## MgAl2TiO6 [P-3m1], neutral Mg vacancy, 40-atom cell
PBEsol results
remark: doubtful: the moment doesn't fit the electron count, so bands are partly filled on this k-mesh
net spin moment of the cell: 2.103 μB
largest spin moment on one atom: 0.287 μB

## Ga$_{3}$AlO$_{6}$ [Cm, #8], neutral vacancy on the Ga sublattice (site 1 of 3), 30-atom cell
PBE results
net spin moment of the cell: 2.999 μB
largest spin moment on one atom: 0.419 μB

## Sr$_{2}$TiO$_{4}$ [Immm, #71], neutral vacancy on the O sublattice (site 3 of 3), under -0.75% of biaxial strain in the (100) plane, 35-atom cell
PBEsol results
remark: doubtful: the moment doesn't fit the electron count, so bands are partly filled on this k-mesh
net spin moment of the cell: 1.111 μB
largest spin moment on one atom: 0.087 μB

## Ge$_{3}$BrI$_{5}$ [P3m1, #156], neutral vacancy on the Ge sublattice (site 3 of 3), 36-atom cell
rVV10 results
remark: doubtful: the moment doesn't fit the electron count, so bands are partly filled on this k-mesh
net spin moment of the cell: 1.078 μB
largest spin moment on one atom: 0.088 μB